DFT results

vdW-DF2 gives a neutral Sn-on-Pd antisite (site 1 of 3) in Pd4NiCuSn2 (space group Pmmm) (32-atom cell) a N(E) within ~0.4 eV of EF of 0.487 states/eV per atom.

r²SCAN+D3(BJ) predicts that S substituting for I (site 2 of 5) in NbI5 (space group P21/c) (1 in 20) has a ΔE_sub of 0.99 eV.

rev-vdW-DF2 predicts that an In_Zn center in Sc2Rh4ZnSn (space group R-3m, No. 166) (1/4 substitution) has a N(E) within ~0.4 eV of EF of 0.440 states/eV per atom.

vdW-DF-C09 gives a (100) slab of YNbSi (space group I4/mmm, No. 139) (7.9 Å slab) a WF of 3.07 eV.

r²SCAN predicts that an Ir_Pb center in galena (PbS) (6.25% Ir substitution) (remark: doubtful) has a net μ_spin per cell of 1 μ_B and a maximum spin magnetic moment on a single atom of 0.267 μ_B.

DFT-LDA gives a V_Ga^0 center (site 4 of 4) in In4Ga4SSe7 (space group P1, No. 1) (32-atom cell, μi = μi(pure element)) (remark: doubtful: it includes the strain energy of another functional's geometry) an E_f of 2.36 eV.

rVV10 gives a Mo_W^0 center (next to 6 Se) in W3MoSe6Te2 (space group Imm2, No. 44) (24-atom cell, μi = μi(pure element)) an E_f of -0.40 eV.

HISS predicts that a neutral Ti interstitial in HfTiO4 (space group Pnc2) (24-atom cell) has a calculated largest energy gap near the Fermi level of 2.640 eV, a calculated HOMO-LUMO gap of 2.024 eV, a net μ_spin per cell of 0.000 μ_B and a maximum spin magnetic moment on a single atom of 0.663 μ_B. Measurements on HfTiO4 (orthorhombic, Pbcn) find an optical gap of 3.42 eV (film, as deposited, indirect allowed transition, XPS Hf:Ti 0.48:0.52, optical absorption).

SCAN+rVV10 predicts that a (100) slab of Hf3Si (space group I4/mmm, No. 139) (4.1 Å slab) (remark: doubtful: it includes the strain energy of another functional's geometry) has a surface energy σ of 1.87 J/m².

PET-OMat-S (machine-learned potential) predicts that Ru substituting for Ir in V6IrAl (space group Pm-3) (1 in 4) has a ΔE_sub of 0.98 eV.

r²SCAN gives a (010)-oriented film of Ru2Si (roughly 8 Å in thickness, outermost Ru sites occupied by W) a N(E) within ~0.2 eV of EF of 0.731 states/eV per atom.

HSE predicts that a W_Ru^0 center in WRuGe2 (space group Fm-3m, No. 225) (32-atom cell, μi = μi(pure element)) (remark: doubtful: it includes the strain energy of another functional's geometry) has an E_f of -0.12 eV.

optB88-vdW predicts that Ca3Ir2Ge4 (space group C2/m, No. 12) has a N(E) within ~0.2 eV of EF of 0.422 states/eV per atom.

DD-RSH-CAM gives RbICl6 (space group R-3m) a median optical transition energy of 6.393 eV.

r²SCAN gives a N_P center (site 3 of 3) in In5AlP3As3 (space group P1, No. 1) (1/6 substitution) a lattice parameter a of 4.139 Å, a b-axis length of 6.768 Å, a lattice constant c of 10.90 Å, a ⟨d⟩ from the doped site to its 4 NNs of 2.193 Å and a ΔV/V (per-atom volumes) of -4.135 %.

r²SCAN gives an Y_In^0 center (site 2 of 3) in YSc4In3N8 (space group Pm, No. 6) (supercell size: 32 atoms) a mean outward relaxation of the nearest neighbours around the defect of 0.022 Å and a maximum change in position of a host atom of 0.047 Å.

r²SCAN predicts that a Sr_Ca center in CaMg2Au2 (space group I4/mmm, No. 139) (1/5 substitution) has a N(E) within ~0.4 eV of EF of 0.420 states/eV per atom.

rigid-ion Morse (force field) predicts that Ba6Sc3AlO12 (space group Amm2, No. 38) has a volume of 16.4 A^3/atom.

r²SCAN predicts that a V_N^0 center in RbC2N2I3 (space group Pmmn, No. 59) (supercell size: 32 atoms) has a mean outward relaxation of the nearest neighbours around the defect of -0.792 Å and a maximum change in position of a host atom of 0.865 Å.

r²SCAN+rVV10+SOC gives Hf5S7Se3 (space group Cm, No. 8) a directionally averaged hole effective mass (harmonic mean) of 0.395 mₑ.

r²SCAN+rVV10 predicts that Hf2ZrNi3PdAs4 (space group Cm, No. 8) has an E_f of -0.77 eV atom⁻¹.

r²SCAN gives a (100)-oriented film of Hf4Ru3Ir (approximately 11 Å thick, {110} in cubic notation, with iron replacing the outermost ruthenium) a net magnetic moment μ of 0.20 μB/atom.

r²SCAN+D4 gives Ca3Zn2Si4 (space group C2/m, No. 12) a volume of 20.7 A^3/atom.

GGA-PBEsol gives Mg2Pd3Cu3 (space group Pmmm) a N(E) within ~0.4 eV of EF of 0.255 states/eV per atom.